First-principles data

Formula	Space group	Functional	Remark	Result
Pb5CdS6	P-3m1, #164	PBEsol	-	second-order elastic constant C13 49.64 GPa; second-order elastic constant C33 90.56 GPa; second-order elastic constant C44 38.48 GPa; isotropic Poisson ratio (VRH) 0.310; longitudinal sound speed in the polycrystalline material 3.647 km s⁻¹; S-wave velocity of the polycrystalline material 1.912 km s⁻¹
Al4PAs2Sb	R3m, #160	PBEsol	-	second-order elastic constant C13 36.91 GPa; second-order elastic constant C33 136.4 GPa; second-order elastic constant C44 32.20 GPa; isotropic Poisson ratio (VRH) 0.272; hardness (Vickers, empirical estimate) 5.606 GPa; longitudinal sound speed in the polycrystalline material 5.747 km s⁻¹
BaPdAgGa	R3m, #160	PBEsol	-	second-order elastic constant C13 30.61 GPa; second-order elastic constant C33 72.24 GPa; second-order elastic constant C44 13.47 GPa; isotropic Poisson ratio (VRH) 0.334; longitudinal sound speed in the polycrystalline material 3.344 km s⁻¹; S-wave velocity of the polycrystalline material 1.669 km s⁻¹
Mo3S5Se	R3, #146	rVV10	-	second-order elastic constant C13 27.71 GPa; second-order elastic constant C33 41.62 GPa; second-order elastic constant C44 13.32 GPa; isotropic Poisson ratio (VRH) 0.247
BaMgAsBr	P4/nmm	PBEsol	-	second-order elastic constant C13 22.94 GPa; second-order elastic constant C33 47.05 GPa; second-order elastic constant C44 15.43 GPa; isotropic Poisson ratio (VRH) 0.278; longitudinal sound speed in the polycrystalline material 3.545 km s⁻¹; S-wave velocity of the polycrystalline material 1.966 km s⁻¹
LiInRuH6	P312, #149	PBEsol	-	second-order elastic constant C13 8.17 GPa; second-order elastic constant C33 49.73 GPa; second-order elastic constant C44 2.47 GPa; isotropic Poisson ratio (VRH) 0.377
CdScSe2	R-3m, #166	PBEsol	-	second-order elastic constant C13 34.61 GPa; second-order elastic constant C33 104.5 GPa; second-order elastic constant C44 27.17 GPa; Drude plasma energy ħω_p averaged over directions 3.297 eV; intraband plasma frequency ω_p (E ∥ ab) 2.539 eV; c-axis Drude plasma frequency 4.441 eV
Rh2Ni3	I4/mmm, #139	PBEsol	-	second-order elastic constant C13 205.0 GPa; second-order elastic constant C33 258.2 GPa; second-order elastic constant C44 164.6 GPa; largest local magnetic moment (spin contribution) 0.449 μB; isotropic Poisson ratio (VRH) 0.310; longitudinal sound speed in the polycrystalline material 5.916 km s⁻¹
CaHgO2	P63/mmc, #194	HSE06	-	second-order elastic constant C13 50.13 GPa; second-order elastic constant C33 258.3 GPa; second-order elastic constant C44 5.47 GPa; isotropic Poisson ratio (VRH) 0.372
BaPdZn2	R-3m	HSE12s+SOC	-	second-order elastic constant C13 20.96 GPa; second-order elastic constant C33 63.45 GPa; second-order elastic constant C44 8.36 GPa; isotropic Poisson ratio (VRH) 0.360; longitudinal sound speed in the polycrystalline material 3.225 km s⁻¹; S-wave velocity of the polycrystalline material 1.510 km s⁻¹
Lu2AsTe	R-3m, #166	PBEsol	-	second-order elastic constant C13 56.17 GPa; second-order elastic constant C33 122.0 GPa; second-order elastic constant C44 66.81 GPa; isotropic Poisson ratio (VRH) 0.244; longitudinal sound speed in the polycrystalline material 3.884 km s⁻¹; S-wave velocity of the polycrystalline material 2.261 km s⁻¹
InAl3P3Sb	P3m1	HSE06	-	second-order elastic constant C13 37.50 GPa; second-order elastic constant C33 154.8 GPa; second-order elastic constant C44 32.70 GPa; isotropic Poisson ratio (VRH) 0.270; hardness (Vickers, empirical estimate) 6.030 GPa; longitudinal sound speed in the polycrystalline material 5.955 km s⁻¹
Co4Si	I4/m, #87	PBEsol	-	second-order elastic constant C13 180.7 GPa; second-order elastic constant C33 325.8 GPa; second-order elastic constant C44 124.6 GPa; largest local magnetic moment (spin contribution) 1.087 μB; isotropic Poisson ratio (VRH) 0.340; longitudinal sound speed in the polycrystalline material 6.342 km s⁻¹
Zr2PdN	R3m	PBEsol	-	second-order elastic constant C13 123.8 GPa; second-order elastic constant C33 311.2 GPa; second-order elastic constant C44 55.94 GPa; Drude plasma energy ħω_p averaged over directions 3.366 eV; intraband plasma frequency ω_p (E ∥ ab) 3.929 eV; c-axis Drude plasma frequency 1.762 eV
SbAlF6	R-3, #148	vdW-DF2	-	second-order elastic constant C13 39.64 GPa; second-order elastic constant C33 91.33 GPa; second-order elastic constant C44 49.91 GPa; isotropic Poisson ratio (VRH) 0.249; longitudinal sound speed in the polycrystalline material 4.676 km s⁻¹; S-wave velocity of the polycrystalline material 2.703 km s⁻¹
HfAu2	I4/mmm, #139	LDA	-	second-order elastic constant C13 149.3 GPa; second-order elastic constant C33 340.6 GPa; second-order elastic constant C44 75.12 GPa; isotropic Poisson ratio (VRH) 0.399
tungsten digermanide (WGe2)	I4/mmm, #139	r2SCAN	-	second-order elastic constant C13 93.03 GPa; second-order elastic constant C33 404.7 GPa; second-order elastic constant C44 158.7 GPa; isotropic Poisson ratio (VRH) 0.187; longitudinal sound speed in the polycrystalline material 5.695 km s⁻¹; S-wave velocity of the polycrystalline material 3.533 km s⁻¹
Al3AsSb2	P63mc, #186	PBEsol	-	second-order elastic constant C13 29.72 GPa; second-order elastic constant C33 120.8 GPa; second-order elastic constant C44 24.47 GPa; isotropic Poisson ratio (VRH) 0.277; hardness (Vickers, empirical estimate) 4.598 GPa; longitudinal sound speed in the polycrystalline material 4.906 km s⁻¹
RbKZn2As2	P-3m1, #164	PBEsol	-	second-order elastic constant C13 9.29 GPa; second-order elastic constant C33 44.92 GPa; second-order elastic constant C44 15.00 GPa; isotropic Poisson ratio (VRH) 0.218; longitudinal sound speed in the polycrystalline material 4.004 km s⁻¹; S-wave velocity of the polycrystalline material 2.403 km s⁻¹
MgAg2GeSe4	I-4, #82	PBEsol	-	second-order elastic constant C13 48.31 GPa; second-order elastic constant C33 65.15 GPa; second-order elastic constant C44 19.23 GPa; isotropic Poisson ratio (VRH) 0.377; longitudinal sound speed in the polycrystalline material 3.775 km s⁻¹; S-wave velocity of the polycrystalline material 1.675 km s⁻¹
AgAl3As2Se2	P-4m2	PBEsol	-	second-order elastic constant C13 54.13 GPa; second-order elastic constant C33 93.01 GPa; second-order elastic constant C44 29.34 GPa; isotropic Poisson ratio (VRH) 0.329; longitudinal sound speed in the polycrystalline material 4.800 km s⁻¹; S-wave velocity of the polycrystalline material 2.425 km s⁻¹
zinc silicon nitride (ZnSiN2)	R-3m, #166	PBEsol	-	second-order elastic constant C13 102.3 GPa; second-order elastic constant C33 500.5 GPa; second-order elastic constant C44 64.29 GPa; isotropic Poisson ratio (VRH) 0.285; longitudinal sound speed in the polycrystalline material 8.426 km s⁻¹; S-wave velocity of the polycrystalline material 4.617 km s⁻¹
HfTiPdCu	P4mm	PBEsol	-	second-order elastic constant C13 124.8 GPa; second-order elastic constant C33 214.8 GPa; second-order elastic constant C44 93.20 GPa; Drude plasma energy ħω_p averaged over directions 4.123 eV; intraband plasma frequency ω_p (E ∥ ab) 4.221 eV; c-axis Drude plasma frequency 3.919 eV
ScPt2Ga	I4/mmm, #139	PBEsol	-	second-order elastic constant C13 144.7 GPa; second-order elastic constant C33 267.0 GPa; second-order elastic constant C44 60.86 GPa; Drude plasma energy ħω_p averaged over directions 2.437 eV; intraband plasma frequency ω_p (E ∥ ab) 2.065 eV; c-axis Drude plasma frequency 3.049 eV
HgMg2SSe2	P3m1, #156	PBEsol	-	second-order elastic constant C13 35.89 GPa; second-order elastic constant C33 78.80 GPa; second-order elastic constant C44 13.47 GPa; isotropic Poisson ratio (VRH) 0.365; longitudinal sound speed in the polycrystalline material 3.891 km s⁻¹; S-wave velocity of the polycrystalline material 1.793 km s⁻¹
InAl2SbAs2	P3m1	LDA	-	second-order elastic constant C13 35.41 GPa; second-order elastic constant C33 122.0 GPa; second-order elastic constant C44 28.80 GPa; isotropic Poisson ratio (VRH) 0.280; hardness (Vickers, empirical estimate) 4.930 GPa; longitudinal sound speed in the polycrystalline material 4.768 km s⁻¹
CaZrBi2	R-3m, #166	HSE06	-	second-order elastic constant C13 39.75 GPa; second-order elastic constant C33 80.41 GPa; second-order elastic constant C44 41.88 GPa; isotropic Poisson ratio (VRH) 0.265; longitudinal sound speed in the polycrystalline material 3.475 km s⁻¹; S-wave velocity of the polycrystalline material 1.966 km s⁻¹
Rh2AgGe	P4/mmm, #123	PBEsol	-	second-order elastic constant C13 179.5 GPa; second-order elastic constant C33 254.3 GPa; second-order elastic constant C44 93.68 GPa; isotropic Poisson ratio (VRH) 0.391; longitudinal sound speed in the polycrystalline material 4.905 km s⁻¹; S-wave velocity of the polycrystalline material 2.073 km s⁻¹
CaBi2O6	P-31m, #162	BLYP+D3(BJ)	doubtful: it relaxed to a cell whose proportions differ from the given one's by over 8%	second-order elastic constant C13 53.93 GPa; second-order elastic constant C33 79.53 GPa; second-order elastic constant C44 41.32 GPa; isotropic Poisson ratio (VRH) 0.299; longitudinal sound speed in the polycrystalline material 4.449 km s⁻¹; S-wave velocity of the polycrystalline material 2.382 km s⁻¹
RbKLiP	P63mc	HSE06	-	second-order elastic constant C13 7.04 GPa; second-order elastic constant C33 4.51 GPa; second-order elastic constant C44 8.29 GPa; isotropic Poisson ratio (VRH) 0.239; longitudinal sound speed in the polycrystalline material 2.807 km s⁻¹; S-wave velocity of the polycrystalline material 1.644 km s⁻¹
YSi2NbO8	I-4m2, #119	PBEsol	-	second-order elastic constant C13 134.2 GPa; second-order elastic constant C33 468.1 GPa; second-order elastic constant C44 89.98 GPa; isotropic Poisson ratio (VRH) 0.302; longitudinal sound speed in the polycrystalline material 8.525 km s⁻¹; S-wave velocity of the polycrystalline material 4.536 km s⁻¹
Na2CdTe2	P3m1, #156	PBEsol	-	second-order elastic constant C13 13.95 GPa; second-order elastic constant C33 27.98 GPa; second-order elastic constant C44 10.21 GPa; isotropic Poisson ratio (VRH) 0.301; longitudinal sound speed in the polycrystalline material 2.844 km s⁻¹; S-wave velocity of the polycrystalline material 1.517 km s⁻¹